ZnSe2 (P-421m) was studied in r²SCAN+D4, where its theoretical offset of the lowest direct gap above the band gap E$_g$ in a free-standing single layer equals 0.56 eV, its monolayer ionization potential equals 5.94 eV, its work function difference ΔΦ between the two faces of a free-standing layer equals 0.00 eV, its theoretical band gap increase from bulk to freestanding monolayer equals 0.47 eV and its net magnetic moment per unit area of a freestanding monolayer equals 0 μB per nm². LuZrHgGa2 (Pmc21) was studied in DFT (r2SCAN), where its net spin moment equals 0.00 μB/atom. hexagonal FeVMoO$_7$ (P6$_3$) was studied in r²SCAN+U, where its ρ equals 3.00 g/cm³ and its decomposition energy (negative if stable) equals 14 meV/atom. Within DFT (r2SCAN), LuZn2 (Fd-3m) is found to have a formation energy per atom of -0.36 eV per atom.